crystal & space group & method & K$_{0}$ [GPa] \\
\hline
monoclinic Na$_{2}$MgNi$_{6}$O$_{14}$ & C2 & r²SCAN+rVV10 & 85 \\
monoclinic Ba$_{2}$SrMoO$_{6}$ & P2$_{1}$/c & r²SCAN & 112 \\
orthorhombic Zn$_{2}$ThSe$_{4}$ & Cccm & r²SCAN+rVV10 & 66 \\
tetragonal sodium orthothiostannate & P$\bar{4}$2$_{1}$c & r²SCAN & 26 \\